1. tetragonal CuI, sheet, 1-layer-thick film: r2SCAN+D3(BJ) mean electron effective mass 0.35 electron masses
2. ScZnInO4 [R3m], Al substituting for Zn, 1 in 4: GGA-PBEsol substitution energy -2.6 eV